Computed values

At the DFT-HSE06 level, CrFKO4P [Pna21] shows a largest sphere-integrated Cr moment magnitude of 2.45 μ_B.